{"compound": "BiInSe₃", "space_group": "R3m, No. 160", "system": "2D slab, thickness 1 layer", "method": "PET-OMAD-S+D3(BJ) (machine-learned potential)", "formation energy from the elements [eV/atom]": -0.32}